Calculations on a neutral Se vacancy (V_Se) in Mo2SeTe3 [P21/m, monoclinic] (24-atom cell, from the pure elements) with rev-vdW-DF2 yield a formation enthalpy of 3.33 eV.